First-principles data

When Tl on Si's site in diamond cubic Si [Fd-3m] (net spin 1 μB at charge 0 and 0 μB at charge -1) is calculated with DD-r2SCAN + one-dimensional multiphonon theory with HSE06 coupling (remark: from an extrapolated curve; other routes probably dominate; near or past the s-wave limit, so it only shows fast capture; such values missed their lab check badly, and real capture can be far faster), the direct multiphonon capture cross-section at 300 K (hole capture at charge -1) is 7.8e-15 cm².
When B at an interstitial site in m-hafnium dioxide (total spin moment of 1 μB in the +2 charge state and 0 μB in the +1 charge state, with a metastable structure in the +2 charge state) is calculated with r2SCAN + one-dimensional multiphonon theory with HSE06 coupling (remark: one charge is never the lowest (negative U); other routes probably dominate; such values missed their lab check badly, and real capture can be far faster), the direct multiphonon capture cross-section at 300 K (electron capture at charge +2) is 2.2e-15 cm².
We ran r2SCAN + one-dimensional multiphonon theory with HSE06 coupling on a Ga antisite on the N site in alpha-gallium(III) nitride (total spin moment of 1 μB in the +3 charge state and 2 μB in the +2 charge state, with a metastable structure in the +2 charge state) (remark: one charge is never the lowest (negative U); a lower electronic state was found; one vibration describes it poorly; the carrier changes its orbital on the way; from an extrapolated curve; other routes probably dominate; depends on where the coupling is taken; such values missed their lab check badly, and real capture can be far faster) and found that its direct multiphonon capture cross-section at 300 K (electron capture at charge +3) is 5.4e-19 cm².
When a vanadium atom occupying a Si lattice site in 4H-carborundum (at a cubic (k) Si lattice site, total spin moment 1 μB in the 0 charge state and 2 μB in the -1 charge state) is calculated with DD-r2SCAN + one-dimensional multiphonon theory with HSE06 coupling (remark: other routes probably dominate; such values missed their lab check badly, and real capture can be far faster), the direct multiphonon capture cross-section at 300 K (electron capture at charge 0) is 1.8e-21 cm² and the direct multiphonon capture cross-section at 300 K (hole capture at charge -1) is 3.3e-23 cm².